formula; symmetry; case; method; distance from Ge to its nearest atom (at the core) [Å]; Löwdin charge of Ge (at the core) [e]; distance of its best site from the core's centre [Å]; excess Voronoi volume of its best site in the clean core [%]
W; Im-3m; Ge on W's site at the 1/2⟨111⟩ 71° mixed dislocation, Burgers vector 1/2⟨111⟩, line along ⟨111⟩, glide plane (110), one defect per 8.2 Å of line; PBEsol; 2.47; -0.41; 1.2; -3.1